Simulation summary

Formula  Theory  Remark  Migration energy of the substitutional silicon–tungsten vacancy complex along [001] [eV]  Migration energy of the substitutional silicon–tungsten vacancy complex along [1-20] [eV]  E$_m$(Si_i) along [001], interstitial or interstitialcy [eV]
Si diffusion along the Σ5 (210)[001] symmetric tilt grain boundary in bcc W  RPBE  the same calculation in r2SCAN missed its lab check; may depend on the cell's width  2.03  3.11  1.28